Calculations on HOCl + GeH(SiH3)3 → HCl + GeH(SiH3)2(OSiH3) (in water) (in pure water, 1 M undissociated molecules, continuum solvation only) with ωB97M-V/C-PCM//B3LYP-D4 (remark: checked against only a few measurements) yield a Gibbs free energy change for the reaction at 25 °C of -327.4 kJ/mol.
Calculations on the aqueous reaction HF + Sn(OH)3(NHSnF3) → SnF4 + Sn(OH)3(NH2) (undissociated molecules at 1 mol/L in pure water, no explicit solvent) with ωB97M-V/C-PCM//B3LYP-D4 (remark: checked against only a few measurements) yield a Gibbs free energy change for the reaction at 25 °C of -3.3 kJ/mol.
Calculations on the aqueous reaction HF + SiF3(Ge(GeH3)3) → SiF4 + GeH(GeH3)3 (undissociated molecules at 1 mol/L in pure water, no explicit solvent) with PBE0-D3(BJ)/SMD//B3LYP-D4 (remark: checked against only a few measurements; the continuum hydrates HF too weakly) yield a Gibbs free energy change for the reaction at 25 °C of -85.7 kJ/mol.
Calculations on S(O)2(OH)(OOH) + SiF2(OH)(CH2SiH3) → H2SO4 + SiF2(OH)(OCH2SiH3) (in water) (in pure water, 1 M undissociated molecules, continuum solvation only) with LC-ωPBE-D3(BJ)/SMD//B3LYP-D4 (remark: checked against only a few measurements) yield a Gibbs free energy change for the reaction at 25 °C of -318.4 kJ/mol.
With LC-ωPBE-D3(BJ)/SMD//B3LYP-D4, we obtain for HF + SiH2(OH)(GeH3) → SiHF(OH)(GeH3) + H2 (in water) (in pure water, 1 M undissociated molecules, continuum solvation only) (remark: checked against only a few measurements; the continuum hydrates HF too weakly) a Gibbs free energy change for the reaction at 25 °C of -108.7 kJ/mol.
Calculations on the formation of GaF(OH)(OOH)(H2O) and Ga(OH)2(NH2)(H2O) from H2O2 and Ga(OH)2(NHGaF(OH)(H2O))(H2O) in aqueous solution (in pure water, 1 M undissociated molecules, continuum solvation only) with r2SCAN-D4/SMD//B3LYP-D4 (remark: checked against only a few measurements) yield a Gibbs free energy change for the reaction at 25 °C of 9.6 kJ/mol.
Calculations on the aqueous reaction H2O2 + H10O7Si5 (SMILES O[Si]1(O)O[SiH2]O[SiH2]O[SiH2]O[SiH2]O1) → Si(OH)2(OOH)(OSiH2OSiH2OSiH2OSiH2OH) (undissociated molecules at 1 mol/L in pure water, no explicit solvent) with r2SCAN-D4/SMD//B3LYP-D4 (remark: checked against only a few measurements) yield a Gibbs free energy change for the reaction at 25 °C of 42.8 kJ/mol.
With ωB97M-V/SMD//B3LYP-D4, we obtain for the aqueous reaction HF + Si(OH)3(CH2Si(OH)3) → Si(OH)3(CH3) + SiF(OH)3 (undissociated molecules at 1 mol/L in pure water, no explicit solvent) (remark: checked against only a few measurements; the continuum hydrates HF too weakly) a Gibbs free energy change for the reaction at 25 °C of -126.7 kJ/mol and a ΔE_elec of reaction of -113.6 kJ/mol.
With LC-ωPBE-D3(BJ)/SMD//B3LYP-D4, we obtain for the aqueous reaction CH3C(O)OOH + SiF3(Ge(SiH3)3) → CH3COOH + SiF3(OGe(SiH3)3) (undissociated molecules at 1 mol/L in pure water, no explicit solvent) (remark: checked against only a few measurements) a Gibbs free energy change for the reaction at 25 °C of -438.6 kJ/mol.
With LC-ωPBE-D3(BJ)/SMD//B3LYP-D4, we obtain for SiHF3 + NH2OH → SiF3(ONH2) + H2 (in water) (in pure water, 1 M undissociated molecules, continuum solvation only) (remark: checked against only a few measurements) a Gibbs free energy change for the reaction at 25 °C of -60.1 kJ/mol.
Calculations on the aqueous reaction SiF3(NHBH2) + H2O → BH2(NH2) + SiF3(OH) (undissociated molecules at 1 mol/L in pure water, no explicit solvent) with LC-ωPBE-D3(BJ)/SMD//B3LYP-D4 (remark: checked against only a few measurements) yield a Gibbs free energy change for the reaction at 25 °C of -53.2 kJ/mol.
With ωB97M-V/SMD//B3LYP-D4, we obtain for the aqueous reaction H14F2Si10 (SMILES F[Si]1(F)[SiH]2[SiH2][SiH]3[SiH2][SiH]([SiH2]2)[SiH2][SiH]1[SiH2]3) + NH2OH → H17F2NOSi10 (SMILES NO[Si](F)(F)[SiH]1[SiH2][SiH]2[SiH2][SiH2][SiH2][SiH]([SiH2]2)[SiH2]1) (in pure water, 1 M undissociated molecules, continuum solvation only) (remark: checked against only a few measurements) a Gibbs free energy change for the reaction at 25 °C of -69.5 kJ/mol and a ΔE_elec of reaction of -110.1 kJ/mol.
With PBE0-D3(BJ)/SMD//B3LYP-D4, we obtain for the formation of AlF2(OOH)(H2O) and Al(OH)2(NH2)(H2O) from H2O2 and Al(OH)2(NHAlF2(H2O))(H2O) in aqueous solution (in pure water, 1 M undissociated molecules, continuum solvation only) (remark: checked against only a few measurements) a Gibbs free energy change for the reaction at 25 °C of -2.8 kJ/mol.
With DLPNO-CCSD(T)/CBS//B3LYP-D4 plus ωB97M-V/SMD solvation, we obtain for the aqueous reaction Si(OH)(CH3)(OSiH3)2 + H3PO4 → CH4 + Si(OH)(OSiH3)2(OP(O)(OH)2) (undissociated molecules at 1 mol/L in pure water, no explicit solvent) (remark: checked against only a few measurements) a Gibbs free energy change for the reaction at 25 °C of -94.1 kJ/mol.
With ωB97M-V/SMD//B3LYP-D4, we obtain for CH3C(O)OOH + SiH2(NH2)(SiH3) → CH3COOH + SiH2(NH2)(OSiH3) (in water) (in pure water, 1 M undissociated molecules, continuum solvation only) (remark: checked against only a few measurements) a Gibbs free energy change for the reaction at 25 °C of -538.1 kJ/mol and a ΔE_elec of reaction of -546.1 kJ/mol.
Calculations on S(O)2(OH)(OOH) + GeH(OH)2(SiH3) → H2SO4 + GeH(OH)2(OSiH3) (in water) (in pure water, 1 M undissociated molecules, continuum solvation only) with DLPNO-CCSD(T)/CBS//B3LYP-D4 plus ωB97M-V/SMD solvation (remark: checked against only a few measurements) yield a Gibbs free energy change for the reaction at 25 °C of -483.8 kJ/mol.
Calculations on H3PO4 + Si(SiH3)3(NHSiH3) → SiH3(NH2) + Si(SiH3)3(OP(O)(OH)2) in aqueous solution (in pure water, 1 M undissociated molecules, continuum solvation only) with ωB97M-V/SMD//B3LYP-D4 (remark: checked against only a few measurements) yield a Gibbs free energy change for the reaction at 25 °C of -26.6 kJ/mol and a ΔE_elec of reaction of -31.1 kJ/mol.
With r2SCAN-D4/SMD//B3LYP-D4, we obtain for Br2 + Ge(OH)2(GeH3)2 → GeH3Br + GeBr(OH)2(GeH3) (in water) (in pure water, 1 M undissociated molecules, continuum solvation only) (remark: checked against only a few measurements) a Gibbs free energy change for the reaction at 25 °C of -254.6 kJ/mol.
With PBE0-D3(BJ)/SMD//B3LYP-D4, we obtain for HF + Ge(GeH3)3(OGeH3) → GeF(GeH3)3 + GeH3(OH) (in water) (in pure water, 1 M undissociated molecules, continuum solvation only) (remark: checked against only a few measurements; the continuum hydrates HF too weakly) a Gibbs free energy change for the reaction at 25 °C of -34.3 kJ/mol.
Calculations on S(O)2(OH)(OOH) + Si(GeH3)4 → H2SO4 + Si(GeH3)3(OGeH3) (in water) (in pure water, 1 M undissociated molecules, continuum solvation only) with DLPNO-CCSD(T)/CBS//B3LYP-D4 plus ωB97M-V/SMD solvation (remark: checked against only a few measurements) yield a Gibbs free energy change for the reaction at 25 °C of -425.0 kJ/mol.
With ωB97M-V/SMD//B3LYP-D4, we obtain for the reaction in water with reactants Si(CH3)2(CH2Cl)(OSiH3) and H3PO4 and products Si(CH3)2(CH2Cl)(OP(O)(OH)2) and SiH3(OH) (in pure water, 1 M undissociated molecules, continuum solvation only) (remark: checked against only a few measurements) a Gibbs free energy change for the reaction at 25 °C of 3.7 kJ/mol and a ΔE_elec of reaction of -0.3 kJ/mol.